oxygen interstitial defect in amorphous In-Ga-Zn oxide of metal composition In:Ga:Zn = 1:4:1, mean over 4 sites with 1 In + 2 Ga around the defect's anion; HSE (remark: a learned potential made the glass; not checked against measurements; it may sooner change its charge at some sites; a lower hop is often missed); lowest single-hop barrier (charge -2, the spare oxide ion moves on): 0.92 eV
H_i defect in amorphous In-Mg oxide, cation ratio In:Mg = 5:1, per-site values, averaged; DD-PBE0 (remark: a learned potential made the glass; not checked against measurements); lowest single-hop barrier (charge +1, the proton moves to another O): 0.63 eV
fluorine interstitial defect in amorphous In-Ga-Zn oxide of metal composition In:Ga:Zn = 1:2:1, per-site values, averaged; r²SCAN (remark: a learned potential made the glass; not checked against measurements; a lower hop is often missed; one hop doesn't show how mobile it is); lowest single-hop barrier (charge -1, F moves to another place): 0.92 eV
O_i defect in amorphous In-Ga oxide, cation ratio In:Ga = 2:1, per-site values, averaged; HSE06 (relaxed in HSE06) (remark: a learned potential made the glass; not checked against measurements; it may sooner change its charge at some sites; a lower hop is often missed); lowest single-hop barrier (charge -2, the spare oxide ion moves on): 0.81 eV
O-vacancy defect in a-In-W-Zn-O of metal composition In:W:Zn = 3:1:2 (atomic), per-site values, averaged; HISS (remark: a learned potential made the glass; not checked against measurements); lowest single-hop barrier (charge +2, the vacancy moves): 0.75 eV
single hydrogen atom at an oxygen vacancy site in amorphous In-Ga-Mg oxide, cation ratio In:Ga:Mg = 1:1:1, per-site values, averaged; HISS (remark: a learned potential made the glass; not checked against measurements); lowest single-hop barrier (charge +1, from H on metal to a hydroxyl): 1.31 eV; lowest single-hop barrier (charge +1, H moves among the metals): 1.83 eV
V_O defect in amorphous Sn-Zn oxide, Sn/Zn = 2/1, per-site values, averaged; HISS (remark: a learned potential made the glass; not checked against measurements); lowest single-hop barrier (charge +2, the vacancy moves): 0.86 eV
oxygen interstitial defect in amorphous In-Ga-Zn oxide of metal composition In:Ga:Zn = 2:1:2, per-site values, averaged; DD-PBE0 (remark: a learned potential made the glass; not checked against measurements; it may sooner change its charge at most sites; a lower hop is often missed); lowest single-hop barrier (charge 0, the O-O bond passes to another pair of O): 1.47 eV